Calculated properties

With r²SCAN, we obtain for a Ca_Ga-Beᵢ pair in wurtzite gallium mononitride (charge +1, C1 but nearly Cs symmetry, local vibrational mode: the 5th highest of 9 found about its light atoms, in a phonon gap) (remark: its lab check passed, but had no case like this; further local modes may be missing) a harmonic vibrational frequency of 513 cm⁻¹. With r²SCAN, we obtain for gold impurity atoms dissolved in AlMo₃ in Pm3̄n, no. 223 (chemical potentials bounded by the elemental phases or spontaneous vacancy formation, competing compounds not considered) (remark: this method missed its lab check; this route is in doubt) an equilibrium activation energy Q for diffusion via Mo vacancies in the Mo-rich limit, measured from its lowest-energy site of 6.75 eV and an equilibrium Ea for Mo-vacancy-assisted diffusion from the ground-state site, Al-rich of 5.29 eV.